zirconium silicide ZrSi2 (Cmcm), Ar bound to the Zr vacancy
functional: r2SCAN
remark: not checked against measurements
log10 of the vacancies per host atom needed to trap half of the Ar (100 °C): -45.1
log10 of the vacancies per host atom needed to trap half of the Ar (400 °C): -24.9
log10 of the vacancies per host atom needed to trap half of the Ar (800 °C): -15.5

RhSi (Pnma), Ar trapped at a vacancy of Rh
functional: r2SCAN+rVV10 on rescaled r2SCAN geometries
remark: not checked against measurements; the small cell strains the interstitial, raising its energy
log10 of the vacancies per host atom needed to trap half of the Ar (100 °C): -51.1
log10 of the vacancies per host atom needed to trap half of the Ar (400 °C): -28.5
log10 of the vacancies per host atom needed to trap half of the Ar (800 °C): -18.0